First-principles data

AgMgGaTe3(011) surface (C222_1) / r²SCAN+rVV10 / surface formation energy 0.42 J m-2
Nb3Au (Pm-3n), (110) surface / DFT-r2SCAN / surface formation energy 2.52 J m-2
Pd2InAl(102) surface (P4/mmm) / DFT-PBEsol / surface formation energy 1.18 J m-2
Hf4ZrN6 (C2/m), (10-1) surface / DFT-r2SCAN / surface formation energy 1.40 J m-2
YCo2B2 (I4/mmm), (001) surface, no spin / DFT-r2SCAN / surface formation energy 2.02 J m-2
chalcopyrite ZnGeSb2 (I-42d), (114) surface / r²SCAN+rVV10 / surface formation energy 0.71 J m-2
Rh6Sn3B2Bi2(21-31) surface (P-62m) / DFT-r2SCAN / surface formation energy 1.15 J m-2
LaRuGe2(010) surface (P2_1/m) / DFT-r2SCAN / surface formation energy 1.19 J m-2